DFT results

With r2SCAN+rVV10, we obtain for a gain peak (mostly the antisymmetric C-H stretch of CH3 bonded to Si) in the infrared difference spectrum (after less before, reacting groups only, field normal to the surface, 20 cm-1 line width) of the step SiMe3Cl → SiMe3* + Cl* on clean (-111) facet of m-HfO2 (cell area 1.3 nm²) (remark: not checked against measurements; the product may have lower forms) an IR intensity gained per cell (single-line equivalent at equal height) of 6.2 km/mol.
With rev-vdW-DF2, we obtain for an ordered monolayer of the phosphonic acid C6H6F9O3P (R-PO(OH)2 → RPO3H* + ½ H2, R = 1H,1H,2H,2H-perfluorohexyl) on pristine (110) facet of Ta (3.26 molecules/nm², 1 per cell) (remark: not checked against measurements) a monolayer formation energy per molecule from the uncoated substrate and the vapor (negative values favorable) of -3.44 eV, an areal reaction energy ΔE/A (uncoated surface and gas as reference, ΔE < 0 favorable) of -11.2 eV/nm² and a substrate workfunction (WF) before SAM deposition of 5.00 eV.
Calculations on diffusion of the Si vacancy along the (103)[010] symmetric tilt grain boundary in C11b MoSi2 with r²SCAN (remark: not checked against measurements) yield a migration barrier in the easiest direction minus the bulk's, plus the segregation energy of -1.07 eV.
Calculations on the aqueous conversion of [Zn(C5H10NO2S)(H2O)3]⁺ (octahedral, singlet, ligand bound by 1 amine N, 1 carboxyl O and 1 thioether S) to [Zn(C5H10NO2S)(H2O)2]⁺ (square pyramidal, singlet, ligand bound by 1 amine N, 1 carboxyl O and 1 thioether S) (balanced by liquid water; ligand, in any protonation state: L-methioninate) with ωB97M-V/SMD//B3LYP-D4 with no outer waters (remark: not checked against measurements) yield a standard ΔG at 25 °C of 5.3 kJ/mol.
Calculations on the reaction SiH3Cl* → SiH3* + Cl* on Ni-terminated δ-Ni2Si(100) (axes b < a < c) precovered with 5.7 Cl per nm² (surface cell area 1.05 nm²) with rev-vdW-DF2 (remark: the barrier may be too high, as the path starts above the reactants' lowest state) yield a stretched Si-Cl bond length in the TS geometry (bond breaking) of 2.69 Å, an abs(ν_imag) at the TS, rigid slab of 75 cm⁻¹, a net Bader charge on the adsorbate in the activated complex of -0.08 e and a ZPE(TS) − ZPE(reactant state) of 0.00 eV.
Calculations on one H2O molecule in amorphous Nb2O5 (at one cell's bottleneck, in a ring of 5 Nb and 5 O atoms, centred 1.65 Å from the nearest atom of the undisturbed glass, closest contact H to O 2.17 Å) with transition-state theory on r2SCAN+rVV10 (remark: not checked against measurements; a learned potential made the glass; bonds of the glass change; for the intact gas, which may also react with the glass; one of the path's saddles is unconfirmed, so the barrier may be too low; a lower path may be missing; uncertain by an order of magnitude or more; a real film may be far more permeable) yield a log_10 of the 200 °C dilute-gas permeability through that cell, expressed in mol s⁻¹ m⁻¹ Pa⁻¹ of -21.0 and a log_10 of the 400 °C dilute-gas permeability through that cell, expressed in mol s⁻¹ m⁻¹ Pa⁻¹ of -19.4.
With r2SCAN ΔSCF on r2SCAN+rVV10 geometries, we obtain for a C atom (bonded to 3 H and N; one of 8 alike) of intact adsorbed Hf(NMe2)4 on β-Si3N4(10-10) (4.5 NH2/nm², 4.5 NH/nm²) (adsorbed at a surface density of 0.76 × 10¹⁴ per cm²) (remark: not checked against measurements) a core-level shift of C 1s, referenced to C bonded to 3 H and N in isolated Hf(NMe2)4, mean of 8 such atoms of -1.93 eV, an initial-state C 1s binding energy shift vs. C bonded to 3 H and N in gas-phase Hf(NMe2)4, mean of 8 such atoms of -1.17 eV and a screening (final-state) component of the C 1s XPS shift relative to the 8-atom average for C bonded to 3 H and N in free Hf[N(CH3)2]4 molecules of -0.76 eV.
Calculations on an O atom (bonded to 2 Ga and 1 Zn; 1.61 Å from the defect) at an O vacancy (charge +2; the missing O was bonded to 3 Ga; nearest metals Ga at 1.5 Å, Ga at 2.0 Å, Ga at 2.8 Å, Ga at 3.0 Å and Ga at 3.4 Å) in amorphous ternary oxide containing gallium and zinc in a mole ratio of 5 to 1 with r²SCAN (remark: not checked against measurements; a learned potential made the glass; without the cell's charged background, about 0.2 eV higher per unit of positive charge; with the core hole its sign may differ) yield an initial-state O 1s core-level shift (CLS) from the mean O binding energy in the defect-free film of -0.43 eV and an O 1s BE shift (initial state only, same atom, defective minus pristine) of 0.00 eV.
With RPBE//r2SCAN+rVV10, we obtain for the reaction HF(g) → F(surface) + 1/2 H2(g) on clean Rh(100) surface after uptake of 0.9 F atoms/nm² (1.15 nm² surface cell) (remark: r2SCAN+rVV10 missed its lab check) a mean ΔE_rxn from zero up to this coverage of 0.20 eV.
With HSE06 on r2SCAN geometries, we obtain for a Zn atom (bonded to 3 O; to 4 O without the defect; 2.33 Å from the defect) at an O vacancy holding one H (charge -1; as H on metal; the missing O was bonded to 1 Ga and 2 Zn; nearest metals Ga at 1.7 Å, Zn at 2.0 Å, Zn at 2.3 Å, Zn at 2.8 Å and Ga at 3.6 Å) in amorphous ternary oxide containing gallium and zinc in a mole ratio of 1 to 1 (remark: such values missed their lab check; a learned potential made the glass; it may ionize in a larger cell; metals trap two of the electrons) an electric quadrupole interaction constant C_Q(⁶⁷Zn) of 46.1 MHz.
Calculations on wurtzite Zn0.67Mg0.33O with Ce on 4.17% of the cation sites and compensating vacancies on 4.17% of the cation sites (stress-free, one quasi-random Zn28Mg16Ce2O48 cell, uniform polarization reversal through the layered hexagonal structure) with r2SCAN+rVV10 yield a mean anion travel with respect to the cation sublattice of 1.031 Å and an effective charge per anion over the polarization reversal path of -2.01 e.
Calculations on Cl-doped Σ5 (310)[001] symmetric tilt grain boundary of bcc W (W substitutional site, 0.9 Å off the boundary plane, 1 solute/0.79 nm²) with r²SCAN (remark: this method missed its lab check) yield an energy change on moving the solute from a substitutional site in bulk W to the segregation site of -2.34 eV.
Calculations on the reaction (O)2ZrCl2* + H2O → (O)2ZrCl(OH)* + HCl (co-reactant's ligand exchange; following O-H* + ZrCl4 → O-ZrCl3* + HCl and then O-H* + O-ZrCl3* → (O)2ZrCl2* + HCl; the grafted Zr is bonded to two O and one OH of the surface) on amorphous SiO2 with 4.1 OH per nm² (1.45 nm² cell) with HSE06-D3(BJ)//r2SCAN+rVV10 (remark: r2SCAN+rVV10 missed its lab check on barriers; one patch of a glass that a learned potential made) yield an E_a (from the adsorbed state) of 0.97 eV, an energy of the transition state with respect to the infinitely separated reactants of -0.07 eV, a reverse activation barrier E_a,r with respect to the adsorbed products of 0.02 eV and an effective barrier with desorption included (largest climb from any state to a later one along the reaction path) of 1.46 eV.
With r²SCAN, we obtain for nitrogen vacancy near the Al2O3/Al0.25Ga0.75N(0001) interface (6.1 Å deep in Al0.25Ga0.75N from interface 2, the N-polar (000-1) face of Al0.25Ga0.75N in contact with Al2O3, 4-fold Ga coordinated) (remark: one site in one model; shallow levels aren't counted) a stable charge state q at E_F = E_V (Al0.25Ga0.75N) of 3 e and a q(E_F = E_CBM), Al0.25Ga0.75N of -1 e.
With HSE06, we obtain for an In vacancy near the pseudomorphic In0.5Ga0.5As/InP(001) interface (0.8 Å into the InP from interface 1, at a site bonded to 2 As + 2 P, Fermi level at the VBM of In0.5Ga0.5As, against tetragonal In) (remark: one site in one model; the defect moves or rebonds away from this site; a hybrid's energy for a metal is a doubtful reference; not checked against measurements) a ΔE_f, charge state +3 of 3.04 eV, a ΔE_f, charge state +2 of 3.25 eV and a ΔE_f, charge state 0 of 3.70 eV.
Calculations on the gas-phase proton-transfer reaction Hf(OH)2F2 + H2O → Hf(OH)3F + HF with collision-limit rate theory on r2SCAN-D4//ωB97X-D3(BJ) (remark: the same calculation in ωB97M-V missed its lab check on rates; no saddle was found, and the real rate may be far lower) yield a log10 of the upper-bound bimolecular rate constant in cm³/(molecule·s) at 100 °C (high-pressure limit) of -16.8, a log10 of the upper-bound bimolecular rate constant in cm³/(molecule·s) at 200 °C (high-pressure limit) of -15.1, a log10 of the upper-bound bimolecular rate constant in cm³/(molecule·s) at 300 °C (high-pressure limit) of -14.0 and a log10 of the upper-bound bimolecular rate constant in cm³/(molecule·s) at 400 °C (high-pressure limit) of -13.2.
With spin-polarized r2SCAN+rVV10 on geometries relaxed without spin, we obtain for (001)-oriented polar orthorhombic Hf0.5Zr0.5O2 (space group Pca2_1) between short-circuited titanium-terminated TiN(111) electrodes (8 cation planes thick, ordered alloy, rock-salt TiN strained to fit the film, single domain, polarization counted from cubic fluorite, with Si in place of all the outermost cations at its top interface, polarized toward the top interface) (remark: the same calculation in HSE06 missed its lab check; an interface reacted) an electron SBH at the interface on the tail side of the polarization vector of 0.81 eV, an E_C − E_F at the interface that the polarisation points towards of 0.40 eV, a Φ_p (P pointing away from the interface) of 3.78 eV and an E_F − E_V at the interface that the polarisation points towards of 4.18 eV.
With r2SCAN ΔSCF on r2SCAN+rVV10 geometries, we obtain for a C atom (bonded to 3 H and N; one of 4 alike) of intact adsorbed Hf(NEtMe)4 on TaN(100) (cubic, clean, distorted) (adsorbed at a surface density of 0.65 × 10¹⁴ per cm²) (remark: its lab check passed, but had no case like this; the thin slab distorts; the surface is metastable, as it has a lower form; the slab is probably too thin, so it may be 0.4 eV off; the hole is probably overscreened in this small cell) a C 1s binding energy (referenced to the Fermi level, calibrated to one measured line) of 286.29 eV.
Calculations on Hg_Ge in rutile germanium dioxide in P42/mnm, #136 (charge -2, atom: Ge with 6 O at 1.80 to 1.94 Å, 2.9 Å from the defect) with PBEsol ΔSCF on r2SCAN geometries (remark: such values missed their lab check) yield a Ge 2p binding energy shift with respect to the pristine bulk of -0.92 eV.
With r²SCAN, we obtain for Bi on S's site in Zn4SeS3 in P-43m (an ordered alloy) (remark: this charge state isn't settled) a d_min(Bi–Se), q = +5 of 2.63 Å and an off-center distance of the Bi dopant, charge state +5 of 1.77 Å.
Calculations on the TS for the homogeneous vapor-phase exchange of ligands that converts SnH2Cl2 and SiH4 into SnH3Cl and SiH3Cl (on the singlet surface) with ωB97X-D3(BJ) yield a Sn-Cl distance (breaking bond) of 2.65 Å, a Mayer bond order of the scissile tin–chlorine bond of 0.45, a Si-H distance (breaking bond) of 1.66 Å, a Mayer bond order of the scissile silicon–hydrogen bond of 0.48, a length of the forming Sn–H bond of 1.83 Å and a Mayer bond order of the forming Sn-H bond of 0.45.
Calculations on N_O-V_O in monoclinic gallium oxide (at O sites with 4 Ga neighbors (average 2.01 Å) and 4 Ga neighbors (average 2.01 Å), spin moment 1 μB in the +2 charge state and 0 μB in the +1 charge state, with the +2 charge state in a metastable structure) with HISS (remark: such values missed their lab check) yield a 0 K emission peak width (FWHM) for capture of a CBM electron by the +2 charge state of 0.57 eV.
With transition-state theory on PBEsol with r2SCAN+rVV10's prefactor, we obtain for a lone Bi adatom at a step of Mo(110) whose edge runs along a close-packed row (remark: the same calculation in r2SCAN+rVV10 missed its lab check on barriers) an adatom jump rate per path on the terrace at 25 °C of 2900 s⁻¹, an adatom jump rate per path on the terrace at 100 °C of 160000 s⁻¹, an adatom jump rate per path on the terrace at 250 °C of 1.6e+07 s⁻¹ and an adatom jump rate per path on the terrace at 400 °C of 2e+08 s⁻¹.
Calculations on an ordered monolayer of the thiol C4H10S (R-SH → RS* + H*, R = butyl, H* on a surface anion) on clean MgO(100) (3.25 molecules/nm², 2 per cell) with r2SCAN+rVV10 on rev-vdW-DF2 geometries (remark: this kind of calculation missed its lab check; such changes were mostly too negative; protons moved, so the layer isn't quite the equation's product) yield a coating-induced work function change Δφ from the vacuum level shift under flat-band conditions of 0.59 eV.
Calculations on one Ne atom on free-standing monolayer 1H-MoS2 with two neighbouring S vacancies in the upper face with HSE06-D3(BJ) on r2SCAN+rVV10 geometries (remark: r2SCAN+rVV10 missed its lab check on the few such cases measured; bonds of the sheet break open; new bonds form within the sheet; partly strain, at r2SCAN+rVV10's lattice constant) yield a permeation transition-state energy relative to the gas phase of 7.31 eV and a permeation barrier measured from the upper-side physisorbed state of 7.37 eV.
With RPBE//r2SCAN+rVV10, we obtain for the reaction Al(NH2)* + F* + NH3(g) → Al(NH2)2* + HF(g) at a top Al atom (originally bonded to 3 F and 3 O) on surface-fluorinated α-Al2O3(0001), 10.2 F nm⁻² (rebuilt surface structure, A_cell = 1.37 nm²) (remark: not checked against measurements; the surface has many rebuilt forms, and lower ones may exist) a reaction energy of the ligand's uptake of 0.36 eV.
Calculations on a Zn atom (bonded to 4 O at 1.96 to 2.04 Å) (the lower in coupling of 2 such) in amorphous ternary oxide containing indium and zinc in a mole ratio of 1 to 2 (quenched sample no. 4, free of defects) with LAK on r2SCAN geometries (remark: such values missed their lab check; a learned potential made the glass) yield an electric quadrupole interaction constant C_Q(⁶⁷Zn) of 15.2 MHz.
With r²SCAN, we obtain for N on B's site next to O on N's site in h-BN in P63/mmc (at the measured lattice, charge 0, Cs symmetry) an average O–B bond length over 2 bonds to the defect O of 1.380 Å, a mean N–N distance (defect N to 2 neighbours) of 1.408 Å and a total magnetic moment (spin contribution) of 1 μB.
Calculations on the Al(C2H5)3Cl* → Al(C2H5)2Cl* + C2H5* step on Al-terminated D0₂₃ ZrAl3(110) with rev-vdW-DF2 (remark: this method missed its lab check) yield an activation energy (E_a) relative to the adsorbed reactant state of 0.47 eV.
With ωB97M-V//r2SCAN+rVV10, we obtain for the ligand transfer O* + CCl4 → O-CCl3* + Cl*, which hands Cl to a top Ca atom (originally bonded to 5 O) on bare CaO(100) (1.37 nm² cell) (remark: not checked against measurements) a reaction energy from the separated reactants to the product of -2.76 eV.
Calculations on Sb on Ru's site in RuAl in Pm-3m with r²SCAN (remark: not checked against measurements; may not be converged with the cell's size) yield a dissolution energy of Sb with elemental bulk Sb and Ru as reference states of 1.48 eV.
With transition-state theory with Eckart tunneling on PW6B95-D3(BJ)//ωB97X-D3(BJ), we obtain for the gas-phase protolysis Ni(EtCp)2 + HI → Ni(EtCp)I + EtCpH (EtCpH: 1-ethylcyclopentadiene) (remark: the same calculation in ωB97M-V missed its lab check on rates) a log10 of the high-pressure-limit rate constant (cm³ molecule⁻¹ s⁻¹) at 100 °C of -20.2, a log10 of the high-pressure-limit rate constant (cm³ molecule⁻¹ s⁻¹) at 200 °C of -19.0, a log10 of the high-pressure-limit rate constant (cm³ molecule⁻¹ s⁻¹) at 300 °C of -18.1 and a log10 of the high-pressure-limit rate constant (cm³ molecule⁻¹ s⁻¹) at 400 °C of -17.4.